Calculated properties

| Crystal | Symmetry | System | Theory | Remark | Result |
|---|---|---|---|---|---|
| manganese(II) oxide (MnO) | R-3m | (0001) biaxial strain, ε = -0.5% | rigid-ion Morse (force field) | doubtful | strain-induced change in total energy 0.437 meV per atom; average in-plane stress (σ_xx + σ_yy)/2 (tensile > 0) -1.290 GPa |
| Ba2SrTi3O9 | Pmm2 | +2% uniaxial deformation along [010] | DFT-r2SCAN | - | strain-induced change in total energy 3.559 meV per atom; σ (uniaxial, tension positive) 4.460 GPa |
| ordered Hf0.25Ti0.75O2 | Pmmm | +1.6% strain along the [010] axis, no transverse cell relaxation | DFT-PBEsol | - | strain-induced change in total energy 3.551 meV per atom; σ (uniaxial, tension positive) 6.954 GPa |
| In5GaP2Sb4 | Cm | (001) biaxial strain, ε = +1% | DFT-PBE | - | strain-induced change in total energy 1.695 meV per atom; average in-plane stress (σ_xx + σ_yy)/2 (tensile > 0) 0.858 GPa |
| ordered CdS0.2Se0.8 | R3m | (001) biaxial strain, ε = +2% | MACE-MPA-0 (machine-learned potential) | - | strain-induced change in total energy 5.107 meV per atom; average in-plane stress (σ_xx + σ_yy)/2 (tensile > 0) 1.375 GPa |
| Gd2SiMoO8 | I-4 | +1.5% biaxial strain parallel to (001), zero out-of-plane strain | CHGNet 0.3.0 (machine-learned potential) | - | strain-induced change in total energy 5.092 meV per atom; average in-plane stress (σ_xx + σ_yy)/2 (tensile > 0) 4.397 GPa |
| TiMoAl6 | P4/mmm | (001) biaxial strain, ε = -1.2% | EAM (force field) | doubtful: it relaxed to a cell whose proportions differ from the given one's by over 8% | strain-induced change in total energy 1.117 meV per atom; average in-plane stress (σ_xx + σ_yy)/2 (tensile > 0) -0.904 GPa |
| zinc-blende GaSb | F-43m | +1% biaxial strain in the (001) plane | DFT-PBEsol | - | strain-induced change in total energy 1.199 meV per atom; average in-plane stress (σ_xx + σ_yy)/2 (tensile > 0) 0.769 GPa |
| 1T-tin diselenide | P-3m1 | (0001) biaxial strain, ε = +2.4% | revPBE+D3(BJ) | - | strain-induced change in total energy 9.164 meV per atom; average in-plane stress (σ_xx + σ_yy)/2 (tensile > 0) 2.373 GPa |
| TaNb3V2C3 | Cm | +4.5% [001]/[010] shear strain | MACE-MPA-0 (machine-learned potential) | - | strain-induced change in total energy 4.791 meV per atom; shear stress σ_s 2.603 GPa |
| GaAl4As5 | R3m | -0.5% biaxial strain in the (11-20) plane | DFT-PBEsol | - | strain-induced change in total energy 0.570 meV per atom; average in-plane stress (σ_xx + σ_yy)/2 (tensile > 0) -0.755 GPa |
| ordered CdS0.5Se0.5 | P-4m2 | +2% uniaxial deformation along [100] | PBEsol+D3 | - | strain-induced change in total energy 1.420 meV per atom; σ (uniaxial, tension positive) 0.867 GPa |
| ordered Sn0.5Ge0.5O2 | Cmmm | (001) biaxial strain, ε = -0.5% | DFT-PBEsol | - | strain-induced change in total energy 0.687 meV per atom; average in-plane stress (σ_xx + σ_yy)/2 (tensile > 0) -1.681 GPa |
| HfSnSi2O8 | I-4m2 | (110) biaxial strain, ε = +3% | MACE-MPA-0 (machine-learned potential) | - | strain-induced change in total energy 18.50 meV per atom; average in-plane stress (σ_xx + σ_yy)/2 (tensile > 0) 8.841 GPa |
| W2MoN3 | Imm2 | +2.4% biaxial strain parallel to (001), zero out-of-plane strain | SevenNet-0 (machine-learned potential) | - | strain-induced change in total energy 27.86 meV per atom; average in-plane stress (σ_xx + σ_yy)/2 (tensile > 0) 16.07 GPa |
| TiSiC2 | R3m | +0.8% uniaxial deformation along [0001] | DFT-PBEsol | - | strain-induced change in total energy 0.750 meV per atom; σ (uniaxial, tension positive) 2.611 GPa |
| beta-silicon carbide | - | +2% biaxial strain parallel to (111), zero out-of-plane strain | PET-OMat-S (machine-learned potential) | - | strain-induced change in total energy 14.21 meV per atom; average in-plane stress (σ_xx + σ_yy)/2 (tensile > 0) 10.35 GPa |
| scheelite-type sodium perrhenate | - | (001) biaxial strain, ε = +1.2% | DFT-PBEsol | - | strain-induced change in total energy 0.274 meV per atom; average in-plane stress (σ_xx + σ_yy)/2 (tensile > 0) 0.483 GPa |
| Pb4SSeTe2 | R3m | (0001) biaxial strain, ε = +1% | GFN1-xTB (tight binding) | - | strain-induced change in total energy 1.261 meV per atom; average in-plane stress (σ_xx + σ_yy)/2 (tensile > 0) 0.770 GPa |
| HfZr3Nb2N6 | P3m1 | (0001) biaxial strain, ε = -1% | PET-OMat-S (machine-learned potential) | - | strain-induced change in total energy 2.630 meV per atom; average in-plane stress (σ_xx + σ_yy)/2 (tensile > 0) -3.662 GPa |
| W3MoSe4Te4 | Pmm2 | -3% uniaxial deformation along [001] | PET-OMat-S+D3(BJ) (machine-learned potential) | - | strain-induced change in total energy 8.431 meV per atom; σ (uniaxial, tension positive) -4.155 GPa |
| Ir7Ni | C2/m | (100) biaxial strain, ε = -1.2% | PET-OMat-S (machine-learned potential) | - | strain-induced change in total energy 9.002 meV per atom; average in-plane stress (σ_xx + σ_yy)/2 (tensile > 0) -8.755 GPa |
| ordered Zr1.5Ti1.5Hg | R32 | (10-10) biaxial strain, ε = -1% | PET-OMat-S (machine-learned potential) | - | strain-induced change in total energy 2.459 meV per atom; average in-plane stress (σ_xx + σ_yy)/2 (tensile > 0) -2.031 GPa |
| Sn4S2SeTe | Pm | +1% biaxial strain in the (100) plane | rev-vdW-DF2 | - | strain-induced change in total energy 0.732 meV per atom; average in-plane stress (σ_xx + σ_yy)/2 (tensile > 0) 0.447 GPa |